PBEsol predicts that arsenic replacing oxygen (As<sub>O</sub>) in corundum-type Ga<sub>2</sub>O<sub>3</sub> (charge state +5, As relaxed off-center, resembling an interstitial–vacancy pair) has a distance from As to Ga (the nearest Ga among the neighbors of As and of its starting site) of 2.88 Å, a stretching force constant between As and Ga (the nearest Ga among the neighbors of As and of its starting site) of 4.6 eV/Å², a distance from As to Ga (the 2nd to 3rd nearest Ga among the neighbors of As and of its starting site) of 2.92 Å, a stretching force constant between As and Ga (the 2nd to 3rd nearest Ga among the neighbors of As and of its starting site) of 2.1 eV/Å², a distance from As to Ga (the 4th nearest Ga among the neighbors of As and of its starting site) of 3.14 Å and a stretching force constant between As and Ga (the 4th nearest Ga among the neighbors of As and of its starting site) of 2.6 eV/Å².